With r2SCAN, we obtain for BaScAl (space group I4/mmm) (remark: doubtful: the average over energy may be far from the value at the Fermi level itself, and can even change the other way) a density of states within about 0.2 eV of the Fermi level of 0.476 states/eV per atom. With r2SCAN, we obtain for Cu₃Rh (space group P6₃/mmc) a density of states within about 0.2 eV of the Fermi level of 0.768 states/eV per atom. Calculations on Ta₂WCu (space group Fm3̄m) with rMS-RPBEl yield a density of states within about 0.2 eV of the Fermi level of 0.823 states/eV per atom and a mean Fermi velocity of 3.493 10⁵ m/s. With r2SCAN, we obtain for B2 TiRu a density of states within about 0.2 eV of the Fermi level of 0.224 states/eV per atom and a mean Fermi velocity of 7.487 10⁵ m/s. With LDA, we obtain for RuNi2Ag (space group R-3m) a density of states within about 0.2 eV of the Fermi level of 1.190 states/eV per atom and a mean Fermi velocity of 3.080 10⁵ m/s. Calculations on PdCuAsSe (space group P4/nmm) with HISS yield a density of states within about 0.2 eV of the Fermi level of 0.224 states/eV per atom. Calculations on TaNb₂Au₆ (space group R3̄m) with HSE06 yield a density of states within about 0.2 eV of the Fermi level of 0.215 states/eV per atom. With MS2, we obtain for CsCl-type PdAl a density of states within about 0.2 eV of the Fermi level of 0.311 states/eV per atom and a mean Fermi velocity of 10.03 10⁵ m/s.